{"compound": "C6H8N2O6", "space_group": "C2/c", "method": "r2SCAN + SOC", "spin splitting of the valence band [meV]": 0.00, "valence-band linear Rashba/Dresselhaus spin-splitting coefficient [eV Å]": 0.00, "spin-splitting energy ΔE (CB) [meV]": 0.00, "k-linear conduction-band spin-splitting coefficient [eV Å]": 0.00}
{"compound": "C16H15BrCl3NO2", "space_group": "P-1", "method": "r2SCAN + SOC", "spin splitting of the valence band [meV]": 0.00, "valence-band linear Rashba/Dresselhaus spin-splitting coefficient [eV Å]": 0.00, "spin-splitting energy ΔE (CB) [meV]": 0.00, "k-linear conduction-band spin-splitting coefficient [eV Å]": 0.00}
{"compound": "Fr2TlInF6", "space_group": "Fm-3m", "method": "r2SCAN + SOC", "spin splitting of the valence band [meV]": 0.00, "valence-band linear Rashba/Dresselhaus spin-splitting coefficient [eV Å]": 0.00, "spin-splitting energy ΔE (CB) [meV]": 0.00, "k-linear conduction-band spin-splitting coefficient [eV Å]": 0.00}
{"compound": "CaCu2GeSe4", "space_group": "I-42m", "method": "r2SCAN + SOC", "spin splitting of the valence band [meV]": 0.00, "valence-band linear Rashba/Dresselhaus spin-splitting coefficient [eV Å]": 0.08, "spin-splitting energy ΔE (CB) [meV]": 0.00}
{"compound": "Rb5LaMo4O16", "space_group": "P2/m", "method": "r2SCAN + SOC", "spin splitting of the valence band [meV]": 0.00, "valence-band linear Rashba/Dresselhaus spin-splitting coefficient [eV Å]": 0.00, "spin-splitting energy ΔE (CB) [meV]": 0.00, "k-linear conduction-band spin-splitting coefficient [eV Å]": 0.00}
{"compound": "ordered Rb0.5K0.5LiS", "space_group": "P4mm", "method": "r2SCAN + SOC", "spin splitting of the valence band [meV]": 0.00, "spin-splitting energy ΔE (CB) [meV]": 0.00}
{"compound": "AcOF", "space_group": "R-3m", "method": "r2SCAN + SOC", "spin splitting of the valence band [meV]": 0.00, "valence-band linear Rashba/Dresselhaus spin-splitting coefficient [eV Å]": 0.00, "spin-splitting energy ΔE (CB) [meV]": 0.00, "k-linear conduction-band spin-splitting coefficient [eV Å]": 0.00}
{"compound": "Cs4GeTe6", "space_group": "P21/c", "method": "r2SCAN + SOC", "spin splitting of the valence band [meV]": 0.00, "valence-band linear Rashba/Dresselhaus spin-splitting coefficient [eV Å]": 0.00, "spin-splitting energy ΔE (CB) [meV]": 0.00, "k-linear conduction-band spin-splitting coefficient [eV Å]": 0.00}
{"compound": "BaPt4As6", "space_group": "C2/c", "method": "r2SCAN + SOC", "spin splitting of the valence band [meV]": 0.00, "valence-band linear Rashba/Dresselhaus spin-splitting coefficient [eV Å]": 0.00, "spin-splitting energy ΔE (CB) [meV]": 0.00, "k-linear conduction-band spin-splitting coefficient [eV Å]": 0.00}
{"compound": "Ta6O13(TeO3)2", "space_group": "P63/m", "method": "r2SCAN + SOC", "spin splitting of the valence band [meV]": 0.00, "valence-band linear Rashba/Dresselhaus spin-splitting coefficient [eV Å]": 0.00, "spin-splitting energy ΔE (CB) [meV]": 0.00, "k-linear conduction-band spin-splitting coefficient [eV Å]": 0.00}
{"compound": "Tl2CaMgCl6", "space_group": "C2/m", "method": "r2SCAN + SOC", "spin splitting of the valence band [meV]": 0.00, "valence-band linear Rashba/Dresselhaus spin-splitting coefficient [eV Å]": 0.00, "spin-splitting energy ΔE (CB) [meV]": 0.00, "k-linear conduction-band spin-splitting coefficient [eV Å]": 0.00}
{"compound": "NaTlSnF6", "space_group": "P312", "method": "r2SCAN + SOC", "spin splitting of the valence band [meV]": 1, "spin-splitting energy ΔE (CB) [meV]": 8, "k-linear conduction-band spin-splitting coefficient [eV Å]": 0.15}
{"compound": "Cs2ZnBr4", "space_group": "Pnma", "method": "r2SCAN + SOC", "spin splitting of the valence band [meV]": 0.00, "valence-band linear Rashba/Dresselhaus spin-splitting coefficient [eV Å]": 0.00, "spin-splitting energy ΔE (CB) [meV]": 0.00, "k-linear conduction-band spin-splitting coefficient [eV Å]": 0.00}
{"compound": "Ba2HfTe4", "space_group": "P21/m", "method": "r2SCAN + SOC", "spin splitting of the valence band [meV]": 0.00, "valence-band linear Rashba/Dresselhaus spin-splitting coefficient [eV Å]": 0.00, "spin-splitting energy ΔE (CB) [meV]": 0.00, "k-linear conduction-band spin-splitting coefficient [eV Å]": 0.00}
{"compound": "ordered Ba0.5Sr0.5Te", "space_group": "P4/mmm", "method": "r2SCAN + SOC", "spin splitting of the valence band [meV]": 0.00, "valence-band linear Rashba/Dresselhaus spin-splitting coefficient [eV Å]": 0.00, "spin-splitting energy ΔE (CB) [meV]": 0.00, "k-linear conduction-band spin-splitting coefficient [eV Å]": 0.00}
{"compound": "Ca3Zn3Te2O12 garnet", "method": "r2SCAN + SOC", "spin splitting of the valence band [meV]": 0.00, "valence-band linear Rashba/Dresselhaus spin-splitting coefficient [eV Å]": 0.00, "spin-splitting energy ΔE (CB) [meV]": 0.00, "k-linear conduction-band spin-splitting coefficient [eV Å]": 0.00}
{"compound": "AgCuZrSe3", "space_group": "P21/m", "method": "r2SCAN + SOC", "spin splitting of the valence band [meV]": 0.00, "valence-band linear Rashba/Dresselhaus spin-splitting coefficient [eV Å]": 0.00, "spin-splitting energy ΔE (CB) [meV]": 0.00, "k-linear conduction-band spin-splitting coefficient [eV Å]": 0.00}
{"compound": "ZrSeSBr2", "space_group": "P-1", "method": "r2SCAN + SOC", "spin splitting of the valence band [meV]": 0.00, "valence-band linear Rashba/Dresselhaus spin-splitting coefficient [eV Å]": 0.00, "spin-splitting energy ΔE (CB) [meV]": 0.00, "k-linear conduction-band spin-splitting coefficient [eV Å]": 0.00}
{"compound": "UTeO5", "space_group": "Pbcm", "method": "r2SCAN + SOC", "spin splitting of the valence band [meV]": 0.00, "valence-band linear Rashba/Dresselhaus spin-splitting coefficient [eV Å]": 0.00, "spin-splitting energy ΔE (CB) [meV]": 0.00, "k-linear conduction-band spin-splitting coefficient [eV Å]": 0.00}
{"compound": "La5O4(SeO3)2Br3", "space_group": "C2/m", "method": "r2SCAN + SOC", "spin splitting of the valence band [meV]": 0.00, "valence-band linear Rashba/Dresselhaus spin-splitting coefficient [eV Å]": 0.00, "spin-splitting energy ΔE (CB) [meV]": 0.00, "k-linear conduction-band spin-splitting coefficient [eV Å]": 0.00}
{"compound": "KSc2F7", "space_group": "Cmmm", "method": "r2SCAN + SOC", "spin splitting of the valence band [meV]": 0.00, "valence-band linear Rashba/Dresselhaus spin-splitting coefficient [eV Å]": 0.00, "spin-splitting energy ΔE (CB) [meV]": 0.00, "k-linear conduction-band spin-splitting coefficient [eV Å]": 0.00}
{"compound": "C9H6N12S4Zn4", "space_group": "R3m", "method": "r2SCAN + SOC", "spin splitting of the valence band [meV]": 0.00, "spin-splitting energy ΔE (CB) [meV]": 0.00}
{"compound": "Li2AgCl3", "space_group": "Fdd2", "method": "r2SCAN + SOC", "spin splitting of the valence band [meV]": 7, "valence-band linear Rashba/Dresselhaus spin-splitting coefficient [eV Å]": 0.10, "spin-splitting energy ΔE (CB) [meV]": 0.00}
{"compound": "KBS4O12Cl4", "space_group": "Cc", "method": "r2SCAN + SOC", "spin splitting of the valence band [meV]": 2, "spin-splitting energy ΔE (CB) [meV]": 0.00}